compound; symmetry; theory; calculated density [g/cm³]; mean NN distance [Å]; unit cell dimension a [Å]; b [Å]; unit-cell parameter c [Å]; average distance from the H site to its first coordination shell [Å]
InNbH5; #74; PBEsol; 5.324; 1.606; 5.674; 5.800; 8.065; 1.422